Simulation summary

In₃Se₄ [#166], Hf_In defect (6-fold site), on 1 of 12 sublattice sites | r²SCAN+D3(BJ) | N(E) within ~0.4 eV of EF 0.321 states/eV per atom
InHf₆Sb [#200], Bi_Sb defect, on 1 of 4 sublattice sites | WC | N(E) within ~0.4 eV of EF 1.095 states/eV per atom
AgZr₂ [#139], In_Ag defect, with 11.1% indium | r2SCAN | N(E) within ~0.4 eV of EF 0.720 states/eV per atom
Fe3Sn [P63/mmc], Pt substituting for Fe, 1 in 18 | LDA | N(E) within ~0.4 eV of EF 0.970 states/eV per atom | spin polarisation in the vicinity of the Fermi level -36.22 % | cell spin magnetic moment 36.14 Bohr magnetons | largest local spin magnetic moment μ_spin 2.148 Bohr magnetons
Sc2Co3Pt [R-3m], neutral O interstitial, 24-atom cell | HSE06 | N(E) within ~0.4 eV of EF 0.365 states/eV per atom | spin polarisation in the vicinity of the Fermi level -15.15 % | cell spin magnetic moment 15.21 Bohr magnetons | largest local spin magnetic moment μ_spin 1.857 Bohr magnetons
Sn₂Pd₉Fe [#123], Hᵢ (q = 0) defect, 24-atom supercell | r2SCAN | N(E) within ~0.4 eV of EF 0.453 states/eV per atom | spin polarisation in the vicinity of the Fermi level -19.90 % | cell spin magnetic moment 9.39 Bohr magnetons | largest local spin magnetic moment μ_spin 3.567 Bohr magnetons
TiCrAl6 [P4/mmm] | HISS | N(E) within ~0.4 eV of EF 0.254 states/eV per atom | spin polarisation in the vicinity of the Fermi level -32.97 % | largest local spin magnetic moment μ_spin 3.494 Bohr magnetons
ZnAuNb₄C₂ [#187] | r²SCAN+SOC | N(E) within ~0.4 eV of EF 0.453 states/eV per atom
Mg2CoSn [P63/mmc], In substituting for Sn, 1 in 8 | r2SCAN | N(E) within ~0.4 eV of EF 0.663 states/eV per atom
Nb3Au [Pm-3n] | OFR2 | N(E) within ~0.4 eV of EF 1.171 states/eV per atom
Sc2Ir3Sn2 [R3m], neutral Sn-on-Ir antisite (site 2 of 3), 28-atom cell | MS2 | N(E) within ~0.4 eV of EF 0.296 states/eV per atom
ordered Sn₀.₅Ge₀.₁₂₅Si₀.₃₇₅ [#160], In_Sn defect (site 1 of 4), on 1 of 16 sublattice sites | r2SCAN | N(E) within ~0.4 eV of EF 0.162 states/eV per atom
9R-barium ruthenate [#166], La_Ba defect (site 2 of 2), on 1 of 6 sublattice sites | r²SCAN+SOC | N(E) within ~0.4 eV of EF 0.564 states/eV per atom
Ni₃Hf₄P₈ [#115], Zr_Hf defect (10-fold site), with 12.5% zirconium | HSE06 | N(E) within ~0.4 eV of EF 0.259 states/eV per atom
W2B [I4/mcm], Ni substituting for W, 1 in 16 | PBEsol | N(E) within ~0.4 eV of EF 0.488 states/eV per atom
PtSc₆Se₂ [#189], V_Sc (q = 0) defect (11-fold site), 27-atom supercell | optB88-vdW | N(E) within ~0.4 eV of EF 1.065 states/eV per atom
InRh₂Mn [#123], (001) biaxial strain, ε∥ = -1% | r2SCAN | N(E) within ~0.4 eV of EF 0.528 states/eV per atom | spin polarisation in the vicinity of the Fermi level 54.74 % | largest local spin magnetic moment μ_spin 3.988 Bohr magnetons
MAX-phase chromium aluminum carbide, Re_Al defect, on 1 of 8 sublattice sites | r2SCAN (remark: doubtful) | N(E) within ~0.4 eV of EF 0.614 states/eV per atom | spin polarisation in the vicinity of the Fermi level 11.26 % | cell spin magnetic moment 6.377 Bohr magnetons | largest local spin magnetic moment μ_spin 1.901 Bohr magnetons
HfZrZn4 [F-43m] | r²SCAN-L | N(E) within ~0.4 eV of EF 0.956 states/eV per atom
AlZn₂Cu [#139], V_Zn (q = 0) defect, 36-atom supercell | PBEsol | N(E) within ~0.4 eV of EF 0.344 states/eV per atom
Pd3Al [P4/mbm], Ga substituting for Al, 1 in 8 | HISS | N(E) within ~0.4 eV of EF 0.267 states/eV per atom
InRh₇ [#225], V_In (q = 0) defect, 32-atom supercell | r2SCAN | N(E) within ~0.4 eV of EF 1.117 states/eV per atom
orthorhombic ruthenium diboride, Sb_Ru defect, with 25% antimony | PBEsol | N(E) within ~0.4 eV of EF 0.339 states/eV per atom
Al₅Ga₃N₇As [#8], V_N (q = 0) defect (site 6 of 7), 32-atom supercell | PBEsol | N(E) within ~0.4 eV of EF 0.097 states/eV per atom
Hf₅Si₃ [#162], La_Hf defect (15-fold site), on 1 of 30 sublattice sites | r2SCAN | N(E) within ~0.4 eV of EF 0.463 states/eV per atom
GaRuMnTa [#216], V_Mn (q = 0) defect, 32-atom supercell | PBEsol | N(E) within ~0.4 eV of EF 0.812 states/eV per atom | spin polarisation in the vicinity of the Fermi level -40.71 % | cell spin magnetic moment 5.896 Bohr magnetons | largest local spin magnetic moment μ_spin 2.558 Bohr magnetons
Ta3V2Si [Cmmm] | OFR2 | N(E) within ~0.4 eV of EF 0.972 states/eV per atom
GaCr₂Ti₂S₈ [#44], Ga_Cr (q = 0) defect, 26-atom supercell | HSE06 | N(E) within ~0.4 eV of EF 0.017 states/eV per atom | cell spin magnetic moment 11 Bohr magnetons | largest local spin magnetic moment μ_spin 2.913 Bohr magnetons
Ag₂Au₁₀La [#2] | r2SCAN | N(E) within ~0.4 eV of EF 0.284 states/eV per atom
Sn2Ge5Si [Cm], neutral Si vacancy, 32-atom cell | PBEsol (remark: doubtful: it relaxed to a cell whose proportions differ from the given one's by over 8%) | N(E) within ~0.4 eV of EF 0.204 states/eV per atom
NiPtCa₂N [#123], V_Ni (q = 0) defect, 30-atom supercell | r2SCAN (remark: doubtful) | N(E) within ~0.4 eV of EF 0.218 states/eV per atom | spin polarisation in the vicinity of the Fermi level -5.95 % | cell spin magnetic moment 2.01 Bohr magnetons | largest local spin magnetic moment μ_spin 0.822 Bohr magnetons
In₃Rh₂La₂ [#12], Ga_In defect (next to 2 In, 6 La and 4 Rh), with 16.7% gallium | optB86b-vdW | N(E) within ~0.4 eV of EF 0.650 states/eV per atom